SiC [P63mc] (4H polytype, in tension along [10-10], other stresses relaxed) was studied in r2SCAN meta-GGA, where its true tensile stress at 1% strain equals 4.93 GPa, its true tensile stress at 2.5% strain equals 12.1 GPa, its true tensile stress at 5% strain equals 23.2 GPa, its true tensile stress at 7.5% strain equals 33.0 GPa, its true tensile stress at 10% strain equals 41.3 GPa and its true tensile stress at 12.5% strain equals 47.8 GPa. electron-impact ion-pair formation from gas-phase MoSF4 giving MoSF3⁺ and F⁻ was studied in ωB97M-V//ωB97X-D3(BJ) (remark: not checked against measurements), where its minimum energy thermochemically required for the reaction at 0 K equals 9.62 eV. Within ωB97M-V/C-PCM//B3LYP-D4, the aqueous cleavage of the Si-N bond of Si(CH2SiH3)(OH)2-NHSiH3 (a cluster model of SiCN) by HF with H3O⁺ (3 further explicit waters, etchant at 1 mol/L, its parts already together, associative path) (remark: this method missed its lab check; ωB97M-V's Si-N barriers are far below those from measured etch rates) is found to have an effective activation Gibbs energy at 25 °C (maximum rise above the lowest preceding minimum, reactants included) of 16.9 kJ/mol and a decadic logarithm of the Eyring–Polanyi rate per bond in s⁻¹ at 25 °C with the pre-formed etchant complex at 1 mol dm⁻³ of 9.8. S-substituted InAs (F-43m, 3.7% S occupancy on the As site, 6.6×10²⁰ cm⁻³) (periodic impurity array (q = 0), undoped r2SCAN+rVV10 latt. params., w/o SOC) was studied in HSE06 on r2SCAN geometries (remark: not checked against measurements; the Fermi level is uncertain; the sampled k-points may miss some valleys), where its εF − εc equals 1.442 eV. Within ωB97M-V//ωB97X-D3(BJ), the fragmentation of gaseous HfF⁺ to Hf⁺ and neutral F (remark: not checked against measurements; includes a large, rough spin-orbit shift; spin-contaminated; an atom's spin-orbit lowering may be too small) is found to have a dissociation energy at 0 K of 6.17 eV. samarium-doped HfO2, monoclinic P21/c polymorph, 12.5% cation-site substitution, 3.12% of O sites vacant as compensation (zero stress, one Hf28Sm4O62 special quasirandom structure (SQS)) was studied in r2SCAN meta-GGA (remark: not checked against measurements), where its mean optical dielectric constant equals 4.46. Within r2SCAN meta-GGA, the hydrogen–oxygen complex (H(i)–O(i)) in bixbyite In2O3 [No. 206] (charge -1, C3 symmetry, atom: the defect's O, with 1 H, 3 In and 3 O as neighbours) is found to have an on-site force constant along the stiffest axis (all other atoms fixed) of 49.3 eV/Å², a middle eigenvalue of the on-site force-constant matrix with all other atoms held fixed of 17.3 eV/Å² and a lowest eigenvalue of the single-atom Hessian (all other atoms frozen) of 17.3 eV/Å². Within LAK ΔSCF on r2SCAN geometries, an O atom (neighbours Zn at 1.89 Å (which has 3 O), Zn at 1.99 Å (4 O), Zn at 2.09 Å (4 O), In at 2.17 Å (5 O); 2.84 Å from the defect) at an O vacancy holding one H (charge +1; as H on metal; the missing O was bonded to 1 In, 1 Ga and 1 Zn; nearest metals Ga at 1.8 Å, In at 2.1 Å, Zn at 2.4 Å, In at 3.2 Å and Zn at 3.3 Å) in amorphous In-Ga-Zn oxide (In:Ga:Zn = 4:2:3) (remark: not checked against measurements; a learned potential made the glass; without the cell's charged background, about 0.2 eV higher per unit of positive charge) is found to have a XPS chemical shift ΔEb of the O 1s level relative to its mean in the defect-free film of 0.09 eV. The band of the symmetric Ru-N stretch of N bonded to two C and two Ru (mixed with the motion of the slab's own bonds; one mode per cell) at the reacting site before the step NMe2* + H* → HNMe2 (earlier: HNMe2 dissociates at a bond to H) on bare Ru(0001) (1.0 nm² cell) was studied in DFT (PBEsol) (remark: not checked against measurements), where its IR intensity per cell with the field normal to the surface equals 1.7 km/mol. An In atom (bonded to 6 O at 2.07 to 2.58 Å) in amorphous In-Ga-Zn oxide (In:Ga:Zn = 10:1:1) (defect-free, quenched sample 2) was studied in r2SCAN meta-GGA (remark: such values missed their lab check, which had only other elements; a learned potential made the glass), where its ¹¹⁵In quadrupolar coupling constant C_Q equals 290 MHz and its electric field gradient asymmetry parameter equals 0.62. a homonuclear pair of neutral tantalum atoms in isolation (lowest electronic state found, relative to the separated-atom limit) was studied in scalar-relativistic Hartree-Fock (remark: not checked against measurements), where its potential energy of interaction with the atoms 0.4 Å apart equals 10111.7 eV, its potential energy of interaction with the atoms 0.45 Å apart equals 7052.7 eV, its potential energy of interaction with the atoms 0.5 Å apart equals 4959.2 eV, its potential energy of interaction with the atoms 0.6 Å apart equals 2517.2 eV, its potential energy of interaction with the atoms 0.7 Å apart equals 1344.8 eV and its potential energy of interaction with the atoms 0.8 Å apart equals 757.4 eV. the elementary step SiH2N(CH3)2(ad) → N(CH3)2(ad) + SiH2(ad) on TiSi(210) terminated by Si atoms (axis order b < c < a) was studied in RPBE//rev-vdW-DF2 (remark: not checked against measurements), where its ΔE of reaction with adsorbates at infinite separation equals 0.43 eV. Within r2SCAN+rVV10, initially bare rutile TiO2(110), after adsorbing 3.5 HCl per nm² (1.15 nm² cell) (remark: a rebuilt layer, which a real surface needn't reach; sensitive to the slab's thickness) is found to have a number of broken back bonds per cell of 3. The etch step (*O)2SiCl2 + HF(g) → (*O)SiCl2F + *OH (HF breaking the Si-O back bond; once the site has reacted with 1 HCl) on hydroxylated α-cristobalite SiO2(101) (4.9 OH/nm², single silanols) (1.63 nm² supercell) was studied in r2SCAN+rVV10, where its zero-point energy correction to the barrier relative to the adsorbed reactant equals -0.07 eV, its ΔE_ZPE of the transition state vs. separated reactants equals 0.01 eV, its ΔZPE for reactant adsorption equals 0.08 eV and its ZPE correction to the reaction energy (separated reactants → product) equals 0.11 eV. Interstitial O in monoclinic ZrO2 [P21/c] (charge +1, spin 1/2, about C1 symmetry, nucleus: Zr with 8 O at 2.10 to 2.30 Å, 2.19 Å from the atom with the most spin) was studied in PBEsol on HSE06 geometries (remark: this charge is never the stable one), where its net unpaired spin inside the atomic Voronoi polyhedron equals -0.010 electrons. SiH3SiH* → SiH3* + SiH* on Si-terminated NiSi2(111) was studied in rev-vdW-DF2 (remark: not checked against measurements), where its ΔE of reaction with adsorbates at infinite separation equals -0.28 eV.